crystal & case & method & remark & energy relative to the bulk rutile (P42/mnm) phase and free HCl and H₂O at 0 K [meV per cation] \\
\hline
unsupported ultrathin film of rutile-phase TiO₂ (P42/mnm) consisting of 6 cation planes parallel to (101) & 2×1 cell, on both faces each of 1 O replaced by 2 Cl, 50 Å² cell & PBEsol on r2SCAN+rVV10 geometries & not checked against measurements; these methods wrongly put other TiO2 phases below rutile & 180.0 \\